rev-vdW-DF2 gives the H-elimination step cyclo[CH(O)CH₂CHCHCHCH]* → cyclo[CCH₂CH(O)CHCHCH]* + H* on an Mo(110) slab (remark: not checked against measurements) a reaction energy with each species adsorbed separately of -0.39 eV.

BEEF-vdW on rev-vdW-DF2 geometries predicts that an ordered monolayer of the alkene C14H25F3 (Si-H* + R-CH=CH2 → Si-CH2CH2R*, R = 12,12,12-trifluorododecyl) on dimerized Si(100)-(2×1) with each dimer atom's dangling bond saturated by one H (3.38 molecules per nm², 2 per cell) (remark: not checked against measurements) has a ΔE_rxn per molecule (vs uncoated surface + gas, negative if favourable) of -2.08 eV.

HSE06-D3(BJ)//r²SCAN+rVV10 gives the reaction BuNH2 → C4H10N* + H* (by N-H scission, opening one of the surface's Si-O bonds; BuNH2 = butylamine) on SiOCH model surface of methylated a-SiO₂ (2.8 Si-CH₃/nm², 1.4 OH/nm²) (1.45 nm² cell) (remark: not checked against measurements; one patch of a glass that a learned potential made; the slab may have a lower form) an energy of the adsorbed products relative to the separated reactants of -0.59 eV.

HSE06 hybrid DFT predicts that interstitial molecular H₂ in amorphous InGaZnO₄ quenched at 270 K/ps (remark: a learned potential made the glass; not checked against measurements) has a scatter (one standard deviation) among sites beside voids of the barrier for the easiest single jump of H₂ to another position in charge state 0 of 0.49 eV and a σ of the lowest single-step Ea over void-adjacent sites (H₂ → M–H + O–H, q = 0) of 0.15 eV.

DD-PBE0 on HSE06 geometries predicts that a titanium–hydrogen defect pair (Ti(Hf)–Hᵢ) in monoclinic HfO₂ (#14) (charge 0, spin 1/2, about C1 symmetry) has a net spin magnetization summed over all H sites of 0.01 electrons, a net spin magnetization summed over all Hf sites of 0.02 electrons, a net spin magnetization summed over all O sites of 0.08 electrons and a net spin magnetization summed over all Ti sites of 0.90 electrons.

r2SCAN meta-GGA predicts that interfacial Ta in the Ru(0001)/β-Si₃N₄(0001) coincidence-lattice supercell (one solute atom per 1.58 nm², matched at 25:3 surface cells, rotated by 30°, Si3N4 strained by 2.6% and 2.6%) (remark: not checked against measurements; an idealized interface, with no sites tried inside the Si3N4) has a ΔE_seg for the most stable segregation site, bulk Ru substitutional reference (negative = attractive) of -1.15 eV.

r²SCAN-D4//ωB97X-D3(BJ) predicts that gaseous VO2Br (name: bromodioxovanadium) (remark: not checked against measurements) has an ionisation energy (vertical) of 10.84 eV, an adiabatic ionization energy (AIE) of 10.65 eV, a VEA of 2.55 eV and an electron affinity (adiabatic) of 2.91 eV.

CCSD(T)//ωB97X-D3(BJ) predicts that the gas-phase dissociation CCl3O → CCl3 + O (parent molecule: trichloromethoxy radical) (remark: not checked against measurements) has a bond cleavage energy at 0 K of 3.58 eV.

rev-vdW-DF2//r²SCAN+rVV10 predicts that the reaction Ru(EtCp)2 → C14H17Ru* + H* (by C-H scission; Ru(EtCp)2 = bis(ethylcyclopentadienyl)ruthenium) on bare (0001) face of ruthenium (1.01 nm² cell) (remark: r2SCAN+rVV10 missed its lab check on barriers; a higher saddle may lie on the way; crowded by its periodic images; the adsorbed molecule has a nearly broken bond) has an activation barrier relative to the adsorbed state of 0.38 eV.

ωB97M-V//ωB97X-D3(BJ) predicts that the gas-phase dissociative ionization e⁻ + Ru(allyl)Cl(CO)3 → Ru(allyl)Cl(CO)2 + CO⁺ + 2 e⁻ (remark: not checked against measurements) has a 0 K thermochemical threshold energy of 15.67 eV.

PBEsol + Boltzmann transport with a constant mean free path gives PtBiTe (#198) (r2SCAN structure) (remark: the same calculation in r2SCAN missed its lab check; without dispersion, so weakly bound layers or chains may lie too far apart; the mean Hall coefficient's sign depends on the scattering that is assumed) an ordinary RH (295 K, B → 0) of 0.100 ×10⁻¹⁰ m³/C.

r2SCAN meta-GGA predicts that a free-standing wire, 0.75 nm across and running along [110], of TiN (#225) (14 atoms per repeat, as Ti7N7, 300 K, current along the wire) (remark: not checked against measurements; magnetic here, unlike the bulk, perhaps spuriously) has a conductance in the ballistic limit of 1.74 G₀, a conductance per unit cross-section in the ballistic limit of 0.303 ×10¹⁵ S/m², a ratio of ballistic conductance per cross-sectional area to that of the bulk of 0.241, a conductivity relative to bulk at the same constant relaxation time of 0.177 and a G↑/(G↑ + G↓) in the ballistic limit (↑ = majority spin) of 43 %.

r²SCAN-D4//ωB97X-D3(BJ) gives the gas-phase abstraction pathway from SiH₃CH₃ + OH to SiH₂CH₃ + H₂O a molar reaction enthalpy ΔrH at T = 298 K of -107.9 kJ/mol.

harmonic transition-state theory on optB88-vdW//rev-vdW-DF2 predicts that the dissociation of adsorbed C₂H₂ into adsorbed CHC and H on CH₃C-precovered Rh(111) (4.0 CH₃C per nm²) (1.01 nm² cell) (remark: the same calculation in rev-vdW-DF2 missed its lab check on clean surfaces' barriers) has a lg(k_fwd/s⁻¹) at 200 °C of 3.7, a lg(k_fwd/s⁻¹) at 300 °C of 5.5, a lg(k_fwd/s⁻¹) at 400 °C of 6.8 and a log10 of the reverse rate constant in s⁻¹ at 300 °C, per site at unit coverages of 7.1.

r²SCAN+rVV10//rev-vdW-DF2 predicts that CH2CCCCH2 adsorbed on Ru/Si-terminated CsCl-type RuSi(110) (remark: the same calculation in rev-vdW-DF2 missed its lab check on binding energies) has a ΔG of adsorption at 200 °C and a pressure of 10 Pa, harmonic adsorbate model of -1.28 eV, a ΔG of adsorption at 300 °C and a pressure of 10 Pa, harmonic adsorbate model of -0.97 eV and a ΔG of adsorption at 400 °C and a pressure of 10 Pa, harmonic adsorbate model of -0.67 eV.

r²SCAN + T-matrix and Boltzmann transport gives Ga on B's site in zinc-blende BP (F-43m) (neutral, 1e20 defects/cm³) (remark: this method missed its lab check) a κL reduction at 300 K of 65 % and an added lattice thermal resistivity Δ(1/κL) at 300 K of 3.9 m K/kW.

rev-vdW-DF2 gives SiClF₃(ads) on NiSi(111) with Ni/Si termination (remark: this method missed its lab check) an adsorption energy ΔE_ads (exothermic negative) of -0.28 eV and an E_form using HF, SiH₄, HCl and H₂ gases as references of -4.92 eV.

transition-state theory on optB88-vdW//r²SCAN+rVV10 gives the reaction [C4H9S]* + Hf(NMe2)4 → NMe2* + [C4H9S]Hf(NMe2)3 (Hf(NMe2)4 = tetrakis(dimethylamido)hafnium) at a full inhibitor layer of butanethiol (bound by BuSH → C4H9S* + ½ H2; 5.4 per nm²), less one molecule per cell, on bare (111) face of platinum (1.67 nm² cell, gas at 10 Pa) (remark: not checked against measurements; a surface atom is drawn up, over an unknown barrier; from a constrained structure, not a true saddle; with estimated vibrations) a log10 k_fwd (k_fwd in s⁻¹, adsorbed reactant) at 250 °C of -18.5.

LAK on r²SCAN geometries predicts that an In atom (bonded to 6 O; 2.52 Å from the defect) at an O vacancy holding one H (charge -1; as H on metal; the missing O was bonded to 2 In and 2 Ga; nearest metals In at 1.5 Å, Zn at 1.7 Å, In at 2.3 Å, Ga at 2.8 Å and Ga at 3.7 Å) in amorphous In-Ga-Zn oxide (In:Ga:Zn = 4:2:3) (remark: such values missed their lab check, which had only other elements; a learned potential made the glass; metals trap two of the electrons, and in HSE06 such forms are almost never as stable as charge +1) has a quadrupole coupling constant C_Q of ¹¹⁵In of -138 MHz.

r²SCAN-D4//ωB97X-D3(BJ) predicts that the gas-phase dissociative electron attachment e⁻ + Si(CH2Ph)F3 → SiF3 + CH2Ph⁻ (remark: not checked against measurements) has a 0 K thermochemical threshold energy of 2.62 eV.

DD-PBE0 on HSE06 geometries gives a magnesium–hydrogen defect pair (Mg(Si)–Hᵢ) in β-Si₃N₄ (#176) (charge 0, spin 1/2, about Cs symmetry, nucleus: Si with 4 N at 1.71 to 1.73 Å, 1.73 Å from the atom with the most spin) a site spin magnetisation (Voronoi-cell integration) of 0.006 electrons.

r2SCAN meta-GGA predicts that the APB on (110) in AlSb (#216) (under 2% tensile biaxial strain in the plane) (remark: not checked against measurements) has a planar fault energy of 412 mJ/m².

PBEsol ΔSCF on r²SCAN geometries predicts that Pt on Al's site in wurtzite AlN (P63mc) (charge -3, atom: Al with 4 N at 1.88 to 1.99 Å and 1 Pt at 2.45 Å, 2.4 Å from the defect) (remark: such values missed their lab check, which had only other elements) has an EB(Al 2p) − EB(Al 2p, perfect crystal) of -1.71 eV.

PBE0-D3(BJ) gives the gas-phase reaction BiH2Br → BiH2 + Br a Bi-Br internuclear distance to the outgoing ligand in the undissociated reactant of 2.599 Å, a total Wiberg-Mayer bond order to the leaving ligand of 0.89, a relaxed force constant (1/compliance constant) of the scissile bond of 166 N/m, a Q_Bader(L), L = leaving ligand, reactant geometry of -0.48 e and an electronic dissociation energy to unrelaxed fragments of 279 kJ/mol.